DFT results

In2Y6Ga3Si [I4mm] | GGA-PBEsol | calculated electronic band gap 0.0 eV